First-principles data

Task: estimate the PBEsol + Boltzmann transport with a constant mean free path result for CrB-type YSi in Cmcm, no. 63 (r2SCAN structure, axes c < a < b) (remark: the same calculation in r2SCAN missed its lab check; so anisotropic that a polycrystal's value can lie far from the mean).
Answer: apparent carrier concentration from the magnitude of the mean Hall coefficient at 295 K 9.97 ×10²² cm⁻³ and Hall mobility μH at 295 K per nanometer of mean free path 0.361 cm²/(V s)

Q: What does r2SCAN + transition-state theory with r2SCAN vibrations give for Ni₅Al₃ in Cmmm, no. 65 (0.2 at.% excess Ni, with the a axis shorter than b) (remark: this method missed its lab check on diffusion in compounds; a lower path may exist; a lower form of the defect may exist)?
A: The activation energy for net-transport (non-tracer) diffusion of whole formula units along the a axis at 300 °C is 3.44 eV, the log10 Da of whole formula units (Da in cm²/s, net transport along a, not tracer) at 100 °C is -48.5, the log10 Da of whole formula units (Da in cm²/s, net transport along a, not tracer) at 300 °C is -32.4, the log10 Da of whole formula units (Da in cm²/s, net transport along a, not tracer) at 400 °C is -27.9, the pre-exponential factor of the net-transport (non-tracer) diffusion coefficient of whole formula units along the a axis is 0.008 cm²/s and the activation volume ΔV* of the net-transport diffusion coefficient of complete formula units along a (not a tracer coefficient) is 0.82 atomic volumes.